Calculated properties

Q: What does r²SCAN give for Y2Ni3 (space group Fdd2, No. 43)?
A: The unscreened free-carrier plasma energy ħω_p is 1.98 eV, the smallest principal value of unscreened ħω_p is 1.74 eV, the lowest plasmon energy is 8.63 eV, the −Re(ε)/Im(ε) at a wavelength of 633 nm is 0.18, the percentage of solar radiation absorbed by an opaque slab is 40 % and the light transmittance τv of a 10 nm layer is 23 %.

Task: estimate the r²SCAN result for Pd4SbAs (space group Cmc21).
Answer: unscreened free-carrier plasma energy ħω_p 3.30 eV, lowest plasmon energy 16.21 eV, −Re(ε)/Im(ε) at a wavelength of 633 nm 0.29, percentage of solar radiation absorbed by an opaque slab 39 %, light transmittance τv of a 10 nm layer 24 % and width of the hyperbolic region 0.00 eV

Q: What does r²SCAN give for SrMg2In9 (space group P4/mmm, No. 123)?
A: The unscreened free-carrier plasma energy ħω_p is 6.55 eV, the smallest principal value of unscreened ħω_p is 5.70 eV, the lowest plasmon energy is 11.28 eV, the −Re(ε)/Im(ε) at a wavelength of 633 nm is 2.1, the percentage of solar radiation absorbed by an opaque slab is 14 % and the light transmittance τv of a 10 nm layer is 18 %.

Task: estimate the r²SCAN result for Y4AsS3 (space group I4/mmm, No. 139).
Answer: unscreened free-carrier plasma energy ħω_p 5.71 eV, smallest principal value of unscreened ħω_p 5.37 eV, lowest plasmon energy 2.31 eV, energy width of the transparent range above the plasmon 0.14 eV, −Re(ε)/Im(ε) at a wavelength of 633 nm 2.5 and percentage of solar radiation absorbed by an opaque slab 34 %

Q: What does r²SCAN give for Mg6Cu2Zn (space group Immm, No. 71)?
A: The unscreened free-carrier plasma energy ħω_p is 5.49 eV, the smallest principal value of unscreened ħω_p is 4.90 eV, the lowest plasmon energy is 10.98 eV, the −Re(ε)/Im(ε) at a wavelength of 633 nm is 1.9, the percentage of solar radiation absorbed by an opaque slab is 16 % and the light transmittance τv of a 10 nm layer is 22 %.

Q: What does r²SCAN give for Y4ZrCu5 (space group P4/mmm)?
A: The unscreened free-carrier plasma energy ħω_p is 4.20 eV, the smallest principal value of unscreened ħω_p is 3.16 eV, the lowest plasmon energy is 12.32 eV, the −Re(ε)/Im(ε) at a wavelength of 633 nm is 0.41, the percentage of solar radiation absorbed by an opaque slab is 40 % and the light transmittance τv of a 10 nm layer is 46 %.

Q: What does r2SCAN+rVV10 give for Pt2SbS6 (space group C2/m)?
A: The unscreened free-carrier plasma energy ħω_p is 1.26 eV, the smallest principal value of unscreened ħω_p is 0.67 eV, the lowest plasmon energy is 20.71 eV, the percentage of solar radiation absorbed by an opaque slab is 63 %, the light transmittance τv of a 10 nm layer is 37 % and the width of the hyperbolic region is 0.00 eV.

Task: estimate the r²SCAN result for Ca3Rh2H (space group C2/c, No. 15).
Answer: unscreened free-carrier plasma energy ħω_p 2.43 eV, smallest principal value of unscreened ħω_p 1.71 eV, lowest plasmon energy 9.11 eV, percentage of solar radiation absorbed by an opaque slab 53 %, light transmittance τv of a 10 nm layer 27 % and width of the hyperbolic region 0.00 eV

Task: estimate the r²SCAN result for MgNi2 (space group P6_3/mmc, No. 194).
Answer: unscreened free-carrier plasma energy ħω_p 4.21 eV, smallest principal value of unscreened ħω_p 3.71 eV, lowest plasmon energy 10.90 eV, −Re(ε)/Im(ε) at a wavelength of 633 nm 0.44, percentage of solar radiation absorbed by an opaque slab 34 % and light transmittance τv of a 10 nm layer 25 %

Q: What does r²SCAN give for SnSiP3 (space group Pnma, No. 62)?
A: The unscreened free-carrier plasma energy ħω_p is 3.09 eV, the smallest principal value of unscreened ħω_p is 2.60 eV, the lowest plasmon energy is 17.66 eV, the percentage of solar radiation absorbed by an opaque slab is 57 %, the light transmittance τv of a 10 nm layer is 32 % and the width of the hyperbolic region is 0.00 eV.

Task: estimate the r²SCAN result for ScZnAlSn (space group Pmmm).
Answer: unscreened free-carrier plasma energy ħω_p 6.05 eV, smallest principal value of unscreened ħω_p 5.90 eV, lowest plasmon energy 14.55 eV, percentage of solar radiation absorbed by an opaque slab 37 %, light transmittance τv of a 10 nm layer 13 % and width of the hyperbolic region 0.00 eV

Task: estimate the r²SCAN result for CaMgAu4Sn2 (space group R-3m, No. 166).
Answer: unscreened free-carrier plasma energy ħω_p 5.09 eV, smallest principal value of unscreened ħω_p 4.69 eV, lowest plasmon energy 12.10 eV, −Re(ε)/Im(ε) at a wavelength of 633 nm 0.62, percentage of solar radiation absorbed by an opaque slab 29 % and light transmittance τv of a 10 nm layer 23 %

Q: What does r²SCAN give for HfNbMnFe (space group F-43m)?
A: The unscreened free-carrier plasma energy ħω_p is 2.65 eV, the lowest plasmon energy is 11.51 eV, the percentage of solar radiation absorbed by an opaque slab is 42 %, the light transmittance τv of a 10 nm layer is 13 % and the ⟨ε2^inter⟩ (800–2500 nm) is 40.

Task: estimate the r²SCAN result for Cu2Au6Al (space group Fmmm, No. 69).
Answer: unscreened free-carrier plasma energy ħω_p 7.49 eV, smallest principal value of unscreened ħω_p 7.07 eV, −Re(ε)/Im(ε) at a wavelength of 633 nm 2.4, percentage of solar radiation absorbed by an opaque slab 22 %, light transmittance τv of a 10 nm layer 45 % and width of the hyperbolic region 0.00 eV

Q: What does r²SCAN give for LaNiRhGe2 (space group P4/nmm, No. 129)?
A: The unscreened free-carrier plasma energy ħω_p is 3.66 eV, the smallest principal value of unscreened ħω_p is 1.96 eV, the lowest plasmon energy is 15.35 eV, the percentage of solar radiation absorbed by an opaque slab is 45 %, the light transmittance τv of a 10 nm layer is 26 % and the width of the hyperbolic region is 0.00 eV.

Task: estimate the r²SCAN result for Pt3Au7 (space group C2/m, No. 12).
Answer: unscreened free-carrier plasma energy ħω_p 5.95 eV, smallest principal value of unscreened ħω_p 5.70 eV, lowest plasmon energy 23.88 eV, −Re(ε)/Im(ε) at a wavelength of 633 nm 0.51, percentage of solar radiation absorbed by an opaque slab 33 % and light transmittance τv of a 10 nm layer 27 %

Q: What does r²SCAN give for Ca2AuZn4Si3 (space group P-4m2, No. 115)?
A: The unscreened free-carrier plasma energy ħω_p is 4.66 eV, the smallest principal value of unscreened ħω_p is 2.43 eV, the lowest plasmon energy is 14.00 eV, the percentage of solar radiation absorbed by an opaque slab is 45 %, the light transmittance τv of a 10 nm layer is 26 % and the width of the hyperbolic region is 0.33 eV.

Task: estimate the r²SCAN result for La2Au4Zn3Ga (space group P-4m2).
Answer: unscreened free-carrier plasma energy ħω_p 4.18 eV, smallest principal value of unscreened ħω_p 3.23 eV, lowest plasmon energy 11.54 eV, −Re(ε)/Im(ε) at a wavelength of 633 nm 0.70, percentage of solar radiation absorbed by an opaque slab 32 % and light transmittance τv of a 10 nm layer 29 %

Task: estimate the r²SCAN result for ScNiGaN (space group P4/nmm).
Answer: unscreened free-carrier plasma energy ħω_p 4.10 eV, smallest principal value of unscreened ħω_p 3.57 eV, lowest plasmon energy 11.41 eV, percentage of solar radiation absorbed by an opaque slab 52 %, light transmittance τv of a 10 nm layer 33 % and width of the hyperbolic region 0.00 eV

Task: estimate the r²SCAN result for MgZrPd6 (space group P4/mmm, No. 123).
Answer: unscreened free-carrier plasma energy ħω_p 4.57 eV, smallest principal value of unscreened ħω_p 3.99 eV, lowest plasmon energy 9.06 eV, percentage of solar radiation absorbed by an opaque slab 43 %, light transmittance τv of a 10 nm layer 11 % and width of the hyperbolic region 0.00 eV

Task: estimate the r²SCAN result for Sc2ZrNiCu2Ga3 (space group Amm2, No. 38).
Answer: unscreened free-carrier plasma energy ħω_p 3.30 eV, smallest principal value of unscreened ħω_p 1.84 eV, lowest plasmon energy 14.75 eV, percentage of solar radiation absorbed by an opaque slab 45 %, light transmittance τv of a 10 nm layer 21 % and width of the hyperbolic region 0.00 eV

Task: estimate the r²SCAN result for Ba4Mg6F19 (space group I23, No. 197).
Answer: unscreened free-carrier plasma energy ħω_p 1.56 eV, lowest plasmon energy 1.19 eV, energy width of the transparent range above the plasmon 8.66 eV, percentage of solar radiation absorbed by an opaque slab 86 %, light transmittance τv of a 10 nm layer 93 % and ⟨ε2^inter⟩ (800–2500 nm) 1.5

Q: What does r²SCAN give for ZrAgAu (space group P-6m2, No. 187)?
A: The unscreened free-carrier plasma energy ħω_p is 5.32 eV, the smallest principal value of unscreened ħω_p is 4.84 eV, the lowest plasmon energy is 11.96 eV, the −Re(ε)/Im(ε) at a wavelength of 633 nm is 0.15, the percentage of solar radiation absorbed by an opaque slab is 39 % and the light transmittance τv of a 10 nm layer is 17 %.

Task: estimate the r²SCAN result for HfAgAu6 (space group C2/m, No. 12).
Answer: unscreened free-carrier plasma energy ħω_p 4.83 eV, smallest principal value of unscreened ħω_p 4.45 eV, −Re(ε)/Im(ε) at a wavelength of 633 nm 0.14, percentage of solar radiation absorbed by an opaque slab 39 %, light transmittance τv of a 10 nm layer 25 % and width of the hyperbolic region 0.00 eV

Task: estimate the r2SCAN+rVV10 result for La3Sb2S (space group Immm, No. 71).
Answer: unscreened free-carrier plasma energy ħω_p 3.37 eV, smallest principal value of unscreened ħω_p 3.22 eV, lowest plasmon energy 1.04 eV, energy width of the transparent range above the plasmon 0.18 eV, percentage of solar radiation absorbed by an opaque slab 64 % and light transmittance τv of a 10 nm layer 46 %

Task: estimate the r²SCAN result for Ba4Zn3Ga (space group Pmm2, No. 25).
Answer: unscreened free-carrier plasma energy ħω_p 2.41 eV, smallest principal value of unscreened ħω_p 1.21 eV, lowest plasmon energy 8.39 eV, −Re(ε)/Im(ε) at a wavelength of 633 nm 0.21, percentage of solar radiation absorbed by an opaque slab 46 % and light transmittance τv of a 10 nm layer 32 %

Task: estimate the r²SCAN result for BaYB12 (space group P4/mmm).
Answer: unscreened free-carrier plasma energy ħω_p 4.01 eV, smallest principal value of unscreened ħω_p 3.26 eV, lowest plasmon energy 1.51 eV, energy width of the transparent range above the plasmon 0.78 eV, percentage of solar radiation absorbed by an opaque slab 59 % and light transmittance τv of a 10 nm layer 78 %

Task: estimate the r²SCAN result for SrMg2Zn2In2 (space group R-3m, No. 166).
Answer: unscreened free-carrier plasma energy ħω_p 4.22 eV, smallest principal value of unscreened ħω_p 2.93 eV, lowest plasmon energy 11.12 eV, percentage of solar radiation absorbed by an opaque slab 41 %, light transmittance τv of a 10 nm layer 14 % and width of the hyperbolic region 0.00 eV

Q: What does r²SCAN give for CaHf2Zr3N6 (space group C2/m)?
A: The unscreened free-carrier plasma energy ħω_p is 4.92 eV, the smallest principal value of unscreened ħω_p is 4.29 eV, the lowest plasmon energy is 2.69 eV, the energy width of the transparent range above the plasmon is 0.20 eV, the −Re(ε)/Im(ε) at a wavelength of 633 nm is 3.6 and the percentage of solar radiation absorbed by an opaque slab is 26 %.

Q: What does r2SCAN+rVV10 give for Pd3VTe4 (space group P-43m)?
A: The unscreened free-carrier plasma energy ħω_p is 2.64 eV, the lowest plasmon energy is 15.39 eV, the percentage of solar radiation absorbed by an opaque slab is 52 %, the light transmittance τv of a 10 nm layer is 42 % and the ⟨ε2^inter⟩ (800–2500 nm) is 22.

Task: estimate the r²SCAN result for La3RuC4 (space group C2/m, No. 12).
Answer: unscreened free-carrier plasma energy ħω_p 2.67 eV, smallest principal value of unscreened ħω_p 2.05 eV, lowest plasmon energy 10.75 eV, −Re(ε)/Im(ε) at a wavelength of 633 nm 0.13, percentage of solar radiation absorbed by an opaque slab 49 % and light transmittance τv of a 10 nm layer 38 %

Q: What does r²SCAN give for VMn2Co5 (space group I4/mmm, No. 139)?
A: The unscreened free-carrier plasma energy ħω_p is 2.90 eV, the lowest plasmon energy is 15.69 eV, the −Re(ε)/Im(ε) at a wavelength of 633 nm is 0.03, the percentage of solar radiation absorbed by an opaque slab is 39 %, the light transmittance τv of a 10 nm layer is 14 % and the width of the hyperbolic region is 0.00 eV.